Computed values

| Crystal | System | Method | Remark | Energy of the initial state relative to the neutral passivated site alone and H2S in the gas [eV] | Energy of the transition state relative to the neutral passivated site alone and H2S in the gas [eV] |
|---|---|---|---|---|---|
| Ge2O≡Si• center near the interface of HfO₂/SiO₂ with Si₀.₇₅Ge₀.₂₅(001) coherently strained to Si | 0.4 Å into the Si0.75Ge0.25 from interface 4, the lower (001) face of Si0.75Ge0.25 against SiO2, total charge 0, reaction: Si-H + H2S → Si-SH + H2 | RPBE | one path at one site in one model; not checked against measurements | 0.42 | 1.85 |
| a Si dangling bond (backed by three O) near the interface of SiO2 on Si0.75Ge0.25(001) strained to Si | 3.6 Å into the amorphous SiO2 from interface 2, total charge 0, reaction: Si-H + H2S → Si-SH + H2 | r²SCAN+rVV10 | one path at one site in one model; not checked against measurements | -0.23 | 1.47 |